Simulation summary

r²SCAN run on a-In–Ga–Zn–O with cation ratio In:Ga:Zn = 1:1:2, Zn atom (bonded to 4 O; 3.55 Å from the defect) at interstitial H (charge +1; as a hydroxyl; nearest metals Zn at 2.4 Å, Zn at 2.6 Å, Zn at 2.9 Å, In at 2.9 Å and In at 3.4 Å) (remark: such values missed their lab check; a learned potential made the glass) finished: ⁶⁷Zn quadrupolar coupling constant C_Q = 28.0 MHz, asymmetry parameter of the nuclear quadrupole interaction = 0.27
r²SCAN+rVV10 run on otherwise clean GaP(001) with the (2×4) mixed-dimer reconstruction, reaction H2(g) + CH3* → H* + CH4(g) (exchange with a surface group; the molecule's H atom bonds to the surface group's C atom, and the rest of the molecule stays on the surface) at a surface Ga atom, co-adsorbed H on an adjacent P, slab supercell with 2.36 nm² surface area per side finished: qB(reacting Ga, TS) = 0.57 e, qB(reacting C, TS) = -0.39 e
rev-vdW-DF2//r²SCAN+rVV10 run on Cu(111) with an adatom, reaction Cu* + 2 H(Me2amd)(g) → Cu(Me2amd)2(g) + H2(g) (Me2amd = N,N'-dimethylacetamidinate) at the added Cu atom (originally bonded to 3 Cu), 1.37 nm² cell (remark: not checked against measurements) finished: overall reaction energy, normalized per atom removed = 1.31 eV
PBEsol on HSE06 geometries run on β-Si3N4 [P6_3/m], Pt-on-Si substitution, spin-1/2 center with charge -1 and roughly C1 symmetry finished: total spin-up minus spin-down population of the N atoms = 0.45 electrons, total spin-up minus spin-down population of the Pt atoms = 0.48 electrons, total spin-up minus spin-down population of the Si atoms = 0.07 electrons
harmonic transition-state theory on rev-vdW-DF2 run on the reaction OSiO* → SiO* + O* on Si-terminated NbSi2(10-12) (remark: this method missed its lab check on barriers; the surface itself rearranges; the barrier may be too low, as DFT didn't follow the whole path) finished: log10(k1/s⁻¹), forward step, T = 200 °C = 7.2, log10(k1/s⁻¹), forward step, T = 300 °C = 8.2, log10(k1/s⁻¹), forward step, T = 400 °C = 8.9, log10 of the reverse reaction rate per site in s⁻¹ at unit coverages and 300 °C = 6.8
HSE06 run on InGaZnO4 [P2/m], Mn-on-Ga substitution, Ga and Zn ordered in rows, charge +1, spin 3/2, about Cs symmetry, nucleus: In with 6 O at 2.13 to 2.26 Å, 3.62 Å from the atom with the most spin, mean of 2 alike finished: Voronoi spin population of the atom = 0.003 electrons, s-orbital spin population in the atom's PAW sphere = 0.001 electrons, spin-up minus spin-down p occupation in the atom's PAW sphere = 0.002 electrons
rev-vdW-DF2 run on interstitial F atom beneath the C54-TiSi2(111) surface with Si termination, axes a < b < c, 1.5 F atoms/nm², most stable site up to 2.15 Å deep (remark: the clean surface is partly reconstructed) finished: wavenumber ν̃ of the lowest of three localised fluorine vibrations in a static lattice = 210 cm^-1, F local vibrational mode (LVM) frequency, middle of three, host frozen = 352 cm^-1, frozen-host frequency of the hardest of the three vibrational modes of the fluorine atom = 462 cm^-1
r²SCAN + transition-state theory with r²SCAN vibrations run on OsSi [Pm-3m], Si-rich by 0.2 at.% (remark: this method missed its lab check on diffusion in compounds; uses lower magnetic states in which it wasn't relaxed; a lower path may exist) finished: local Arrhenius slope at 300 °C, as an activation energy, of the net-transport (not tracer) diffusivity of Si = 3.81 eV, base-10 logarithm of the net-transport diffusion coefficient of silicon, as distinct from its tracer value, in cm²/s at 100 °C = -49.8, base-10 logarithm of the net-transport diffusion coefficient of silicon, as distinct from its tracer value, in cm²/s at 300 °C = -31.9, base-10 logarithm of the net-transport diffusion coefficient of silicon, as distinct from its tracer value, in cm²/s at 400 °C = -26.9, D0 of Si for net transport (not tracer diffusion) = 40 cm²/s, activation volume ΔV* of the net-transport diffusion coefficient of Si (not the tracer coefficient) = 1.72 atomic volumes
r²SCAN run on CoSi2 [Fm-3m], free-standing (111) slab, 3.07 nm thick,, 30 atomic planes, both surfaces ending in Si 0.77 Å above the adjacent Co plane as cut, current in the [10-1] direction at 300 K, from atomic-sphere projections finished: relative contribution of atomic layer 13 from the top (silicon) to the ballistic conductance = 0.9 %, relative contribution of atomic layer 14 from the top (cobalt) to the ballistic conductance = 7.0 %, relative contribution of atomic layer 15 from the top (silicon) to the ballistic conductance = 1.0 %
LAK + Boltzmann transport with a constant mean free path run on CaCuIn2 [Cmcm], r2SCAN structure, axes a < c < b (remark: not checked against measurements) finished: Δρ⊥/ρ0 (orbital, averaged over three axes, Bλ = 100 T·nm) = 1.5 %, Δρ⊥/ρ0 (orbital, averaged over three axes, Bλ = 1000 T·nm) = 33 %, ordinary (orbital) longitudinal magnetoresistance averaged over three axes at a field–mean-free-path product of 100 T nm = 0.56 %, ordinary (orbital) longitudinal magnetoresistance averaged over three axes at a field–mean-free-path product of 1000 T nm = 12 %
LDA run on antipolar orthorhombic (Pbca) ZrO2 with Ca on 3.12% of the cation sites and compensating vacancies on 1.56% of the O sites, clamped to the polar phase's (001) plane at -2% biaxial strain, in its own lowest orientation, one quasi-random Zr31CaO63 cell (remark: not checked against measurements) finished: calculated band gap (counting any defect levels) = 3.62 eV
harmonic transition-state theory on optB88-vdW//rev-vdW-DF2 run on the reaction CH2CHCH2* → CH2CCH2* + H* on Al-terminated θ-CuAl2(001) (remark: the same calculation in rev-vdW-DF2 missed its lab check on barriers) finished: log10(k1/s⁻¹), forward step, T = 200 °C = -0.2, log10(k1/s⁻¹), forward step, T = 300 °C = 2.2, log10(k1/s⁻¹), forward step, T = 400 °C = 3.9, log10 of the reverse reaction rate per site in s⁻¹ at unit coverages and 300 °C = 3.9
transition-state theory on optB88-vdW//r²SCAN+rVV10 run on Cu2O(100) with 5.6 bridging OH per nm² (a model of copper's native oxide), reaction MoOF4 → MoOF3* + F*, 1.43 nm² cell, gas at 10 Pa (remark: r2SCAN+rVV10 missed its lab check on sticking probabilities; a lower path may exist; an electron probably moves on adsorption; the product can fall back, so it assumes a further step that takes 1 s; with estimated vibrations) finished: log10 of the net rate per site in s⁻¹ at 150 °C, for this reaction in the absence of competing ones = -10.5, log10 of the net rate per site in s⁻¹ at 250 °C, for this reaction in the absence of competing ones = -8.6, log10 of the net rate per site in s⁻¹ at 350 °C, for this reaction in the absence of competing ones = -8.6, log10 of the net rate per site in s⁻¹ at 450 °C, for this reaction in the absence of competing ones = -9.2
r²SCAN + T-matrix and Boltzmann transport run on β-Ga2O3 [C2/m], interstitial H atom, 1E20 defects/cc, defect charge +1, free-carrier scattering off (remark: this method missed its lab check on dopants that give free carriers; the defect's scattering is probably a little low) finished: mean inverse phonon lifetime at 1.5 THz from defect-induced force-constant changes alone = 0.33 ns⁻¹, mean inverse phonon lifetime at 2 THz from defect-induced force-constant changes alone = 1.3 ns⁻¹, mean inverse phonon lifetime at 3 THz from defect-induced force-constant changes alone = 6.7 ns⁻¹, mean inverse phonon lifetime at 4 THz from defect-induced force-constant changes alone = 40 ns⁻¹, mean inverse phonon lifetime at 6 THz from defect-induced force-constant changes alone = 45 ns⁻¹
rev-vdW-DF2 run on gaseous In(C9H19N2)2Cl (C9H19N2 has SMILES CCC(=NC(C)C)[N-]C(C)C), from the crystal with space group C2/c, 2 formula units per primitive cell, hypothetical packing copied from the Al analogue finished: permanent dipole moment = 5.48 D, mean bond length ⟨d(In–Cl)⟩ = 2.404 Å, mean bond length ⟨d(In–N)⟩ = 2.239 Å
HSE06 on r²SCAN geometries run on a-In–Ga–Zn–O with cation ratio In:Ga:Zn = 1:3:6, O atom (bonded to 1 Ga and 3 Zn; 2.95 Å from the defect) at an O vacancy (charge 0; the missing O was bonded to 1 In and 2 Zn; nearest metals Zn at 1.6 Å, Zn at 1.7 Å, In at 1.9 Å, Zn at 3.0 Å and Zn at 3.0 Å) (remark: such values missed their lab check; a learned potential made the glass) finished: NQCC C_Q for ¹⁷O = 2.23 MHz
rev-vdW-DF2 on r²SCAN+rVV10 geometries run on one Ni atom on free-standing graphene with a 21.8° tilt boundary of pentagons and heptagons (remark: the same calculation in r2SCAN+rVV10 missed its lab check) finished: E_sheet + E_free atom − E_sheet+atom at the most stable site = 1.73 eV, energy at the top of the pass-through barrier, relative to the atom far from the sheet = 2.03 eV, relative energy of the deepest site (zero: adatom on pristine sheet) = -0.22 eV, ΔETS for passing through the sheet (ref. adatom on pristine sheet) = 3.54 eV
RPBE-D3//r²SCAN+rVV10 run on MeSO3H adsorbed on dried amorphous SiO2, with strained, exposed Si and 1.4 free OH per nm², intact molecule, surface coverage 0.69 nm^-2 (remark: the same calculation in r2SCAN+rVV10 missed its lab check; one small patch, and a learned potential made the glass; the surface is metastable, as it has a lower form; at best metastable, as a reacted form is lower in r2SCAN+rVV10) finished: adsorption energy (negative if bound) = -0.96 eV
RPBE + dilute-defect thermodynamics with r²SCAN vibrations run on PdSi [Pnma], Si substituting for Pd and paired with an Pd self-interstitial, most stable configuration found (remark: not checked against measurements) finished: log10 of the equilibrium defect concentration per lattice site at 400 °C in the stoichiometric crystal = -13.9, log10 of the equilibrium defect site fraction (per lattice site) at 400 °C, 0.2 at.% Pd excess = -17.4, log10 of the equilibrium defect site fraction (per lattice site) at 400 °C, 0.2 at.% Si excess = -11.2
PBEsol run on C15 HfW2 [Fd-3m], r2SCAN-relaxed structure finished: areal ballistic conductance for transport normal to the (001) plane = 0.491 ×10¹⁵ S/m², areal ballistic conductance for transport normal to the (110) plane = 0.501 ×10¹⁵ S/m², areal ballistic conductance for transport normal to the (111) plane = 0.496 ×10¹⁵ S/m²
ωB97M(2)//PBE0-D3(BJ) run on gas-phase reaction Cr(CO)5(N2) → Cr(CO)5 + N2 (remark: this method missed its lab check) finished: ΔH_diss(298 K) of the bond = 100.4 kJ/mol
rev-vdW-DF2 run on Zn(ads) on Ru(0001) (remark: this method missed its lab check on binding energies) finished: harmonic Gibbs free energy of adsorption at 10 Pa and 200 °C = -0.68 eV, harmonic Gibbs free energy of adsorption at 10 Pa and 300 °C = -0.48 eV, harmonic Gibbs free energy of adsorption at 10 Pa and 400 °C = -0.29 eV
a collision-limit estimate on PBE0-D3(BJ) run on gas-phase reaction Ge(dmamp)2 → Ge(dmamp) + dmamp, dmamp: 1-dimethylamino-2-methyl-2-propoxo (remark: not checked against measurements) finished: upper bound on log10(k∞/s⁻¹) at 200 °C = -19.1, upper bound on log10(k∞/s⁻¹) at 300 °C = -12.0, upper bound on log10(k∞/s⁻¹) at 400 °C = -7.0
PBEsol on HSE06 geometries run on bixbyite In2O3 [Ia-3], F on O's site next to Mg on In's site, charge +1, spin 1/2, on the In site with 6 O at a mean 2.18 Å, about C1 symmetry, nucleus: In with 6 O at 2.14 to 2.19 Å, 2.19 Å from the atom with the most spin finished: NQCC of ¹¹⁵In = -88.8 MHz, Voronoi spin population of the atom = -0.007 electrons
PBEsol ΔSCF on r²SCAN+rVV10 geometries run on (111) surface of TiN with a full NH overlayer where the next nitrogen layer would lie, Ti atom (in Cl3Ti; bonded to 3 Cl, and to 3 N of the surface) of the adsorbed product of the step N-H* + TiCl4 → N-TiCl3* + HCl, θ = 1.08 nm⁻² (remark: not checked against measurements; an idealized termination; the product may have lower forms; less sure for a transition metal in a compound) finished: ΔBE(Ti 2p3/2) vs. Ti bonded to 4 Cl in gas-phase TiCl4, after adding the work function Φ of the adsorbate-free surface = -6.32 eV
a collision-limit estimate on ωB97M(2)//PBE0-D3(BJ) run on gas-phase reaction GaH2F → GaHF + H (remark: not checked against measurements) finished: upper bound on log10(k∞/s⁻¹) at 200 °C = -19.5, upper bound on log10(k∞/s⁻¹) at 300 °C = -13.2, upper bound on log10(k∞/s⁻¹) at 400 °C = -8.7
r²SCAN + Boltzmann transport with a constant mean free path run on LuNiGa4 [Cmcm], at the r2SCAN equilibrium geometry, lattice constants ordered a < c < b (remark: this method missed its lab check; so anisotropic that a polycrystal's value can lie far from the mean) finished: low-field Hall coefficient R0 for H ∥ a at T = 295 K = 1.39 ×10⁻¹⁰ m³/C, weak-field ordinary Hall coefficient at 295 K with the magnetic field along the b axis = 3.18 ×10⁻¹⁰ m³/C, low-field ordinary Hall coefficient RH at 295 K for B ∥ c = 2.51 ×10⁻¹⁰ m³/C, ordinary RH at 295 K (low-field limit, directional average, negative if electron-like) = 2.36 ×10⁻¹⁰ m³/C
r²SCAN run on O on N's site in a stack of amorphous SiO2 between TiN(001) electrodes with 1.7 more O per nm², in the electrode's outer plane at interface 1, at a site bonded to 5 Ti, 8.6×10¹³ per cm² (remark: one site in one model) finished: shortest bond length of the O atom, to Ti = 2.12 Å, charge state of the O atom by Bader charge partitioning = -1.40 e
r²SCAN on r²SCAN+rVV10 geometries run on (110) surface of molybdenum with a 2×1 superstructure of oxygen in threefold hollows at half-monolayer coverage, O atom (bonded to N, and to Mo of the surface) of intact adsorbed N2O, θ = 0.89 nm⁻² (remark: at best metastable, as a reacted form is lower) finished: ground-state Bader charge of O = -0.54 e, Bader charge of O with the core hole (hole charge included) = -0.42 e, extra electrons in the adsorbate's Bader volumes with the core hole relative to the ground state (overestimate of charge transfer) = 0.80
r²SCAN run on P substituting for Ru at the coincidence interface of RuAl(110) with Ta-terminated WC-type TaN(0001), one solute atom per 1.51 nm², matched at 6:10 surface cells, rotated by 24.7°, TaN strained by 1.6% and -0.5% (remark: not checked against measurements; an idealized interface, with no sites tried inside the TaN; a lower, rearranged form isn't counted; its electronic state is unsure; the host has moments that may be an artifact; the conductor would break within itself first) finished: EFS^seg, bulk RuAl substitutional site to RuAl fracture surface (negative if bound) = -2.16 eV
PBEsol on HSE06 geometries run on diamond cubic Si [Fd-3m], interstitial Y atom, charge +2, spin 1/2, about C3v symmetry, nucleus: Si with 4 Si at 2.33 to 2.54 Å and 1 Y at 2.87 Å, 2.87 Å from the atom with the most spin, mean of 3 alike finished: Voronoi spin population of the atom = 0.061 electrons
rev-vdW-DF2 on r²SCAN+rVV10 geometries run on one Pt atom on suspended single-layer h-BN with a 21.8° tilt GB made of 5-7 rings, N-N bonded (remark: not checked against measurements) finished: ΔE‡ for downward passage through the sheet, relative to the landing site on the upper face = 2.18 eV, crossing barrier from the lower face to the upper face, with the landed adatom as initial state = 2.18 eV